Simulation summary

| Formula | Space group | System | Method | Surface energy [J/m²] |
|---|---|---|---|---|
| As₂CaPd₂(100) | #139 | 6.5 Å thick layer | PBE | 0.76 |